Computed values

Q: What does LDA give for cubic SrZrO3 (Pm-3m)?
A: The mean electron mass is 0.47 m_e.

Task: estimate the LDA result for MgZnO2 (P3m1) (-1.5% (0001) biaxial strain).
Answer: mean electron mass 0.27 m_e

Task: estimate the PBEsol result for Ge2ZrTiO6 (Fm-3m).
Answer: mean electron mass 0.27 m_e

Q: What does PBE+D3(BJ) give for bismuth(III) telluride (Bi2Te3) (R-3m) (-2.25% (0001) biaxial strain) (remark: doubtful)?
A: The mean electron mass is 0.09 m_e.
When unstrained Bi2Te3 (tetradymite, R-3m) is measured, the electron mass is 0.58 m_e (density-of-states).

Q: What does PBE+D3(BJ) give for hexagonal caesium cadmium bromide (+1% uniaxial strain parallel to [0001])?
A: The mean electron mass is 0.33 m_e.

Task: estimate the PBEsol result for a sheet of WTe2 (+3% uniaxial strain along a shortest lattice vector).
Answer: mean electron mass 0.29 m_e

Task: estimate the PBE result for Sr2ZrSnO6 (P4/mbm).
Answer: mean electron mass 0.38 m_e

Q: What does PBE give for Al3PAs2 (P3m1) (+4.5% shear, axes [11-20] and [0001])?
A: The mean electron mass is 0.34 m_e.

Q: What does r²SCAN give for La2TaNbO8 (P2) (+1% uniaxial strain parallel to [001])?
A: The mean electron mass is 2.52 m_e.

Q: What does LDA give for a sheet of CdF2?
A: The mean electron mass is 0.54 m_e.

Q: What does PBE give for GeSi7 (R3m)?
A: The mean electron mass is 0.27 m_e.

Task: estimate the optB86b-vdW result for SnGeSi2O8 (Pmmm).
Answer: mean electron mass 0.31 m_e

Q: What does r2SCAN+D3(BJ) give for BiSbSe3 (Cm)?
A: The mean electron mass is 0.15 m_e.

Task: estimate the r²SCAN result for lanthanum disilicate (La2Si2O7) (P21/m) (+1% (001) biaxial strain) (remark: doubtful: two programs disagree under PBEsol).
Answer: mean electron mass 0.92 m_e

Q: What does PBE give for a nanosheet of Hf2SnS5Se?
A: The mean electron mass is 0.46 m_e.

Task: estimate the PW91 result for Cu2PbO2 (C2/c).
Answer: mean electron mass 0.40 m_e

Task: estimate the PBE result for Ge3SiO8 (R-3).
Answer: mean electron mass 0.21 m_e

Task: estimate the PBEsol result for Cd2As3I (C2/c) (+3% (001) biaxial strain).
Answer: mean electron mass 0.28 m_e

Task: estimate the LAK result for Cd2TiSnO6 (R3) (+2% biaxial strain in the (0001) plane).
Answer: mean electron mass 0.37 m_e

Task: estimate the PBEsol result for AlIn2GaO6 (R3).
Answer: mean electron mass 0.23 m_e

Task: estimate the PBE result for magnesium orthosilicate (Mg2SiO4) (Fd-3m) (-1% (001) biaxial strain).
Answer: mean electron mass 0.39 m_e

Q: What does r²SCAN give for BaCaTi2O6 (P4/mmm) (at 8 gigapascals)?
A: The mean electron mass is 0.60 m_e.

Task: estimate the LDA result for gallium vanadate (GaVO4) (Cmmm).
Answer: mean electron mass 0.70 m_e

Q: What does AM05 give for GaInAl2N4 (P4/mmm) (at 4 gigapascals)?
A: The mean electron mass is 0.27 m_e.

Q: What does PBE give for LaScAl2O6 (I-42m)?
A: The mean electron mass is 1.39 m_e.

Q: What does PBE+D4 give for Cs2LiGaH4F2 (C2/m) (-1% uniaxial strain parallel to [001])?
A: The mean electron mass is 0.59 m_e.

Task: estimate the PBE result for Na2TaNbO6 (P4/mmm) (remark: doubtful).
Answer: mean electron mass 0.41 m_e

Q: What does GLLB-SC give for Mg3Be3Zn2S8 (C2/m) (at 8 gigapascals)?
A: The mean electron mass is 0.41 m_e.

Q: What does PBEsol give for Hf2SnGeO8 (Cmmm) ((001) biaxial strain, ε∥ = +1%, ε⊥ = 0)?
A: The mean electron mass is 0.33 m_e.

Task: estimate the GLLB-SC result for zirconium titanate (ZrTiO4) (Cm) (-0.8% uniaxial strain parallel to [010]) (remark: doubtful).
Answer: mean electron mass 5.70 m_e

Q: What does PBEsol give for Sc2AlN3 (P-3m1) (+2.4% uniaxial strain along [0001], other dimensions held)?
A: The mean electron mass is 0.31 m_e.

Task: estimate the r²SCAN result for CaPbSn2O6 (Pmm2) (cell parameters taken from CaPbZr2O6).
Answer: mean electron mass 0.25 m_e